DFT results

tetragonal Fe2CuGe (#123) was studied in DFT-r2SCAN, where its degree of spin polarization of the current equals 0.0 %, its minimum plasma frequency over all directions equals 3.55 eV, its maximum plasma frequency over all directions equals 4.29 eV, its ρλ product equals 13.3 10⁻¹⁶ Ω m², its resistivity × electron MFP, best axis equals 10.9 10⁻¹⁶ Ω m² and its resistivity–mean free path product along the least favorable axis equals 15.0 10⁻¹⁶ Ω m².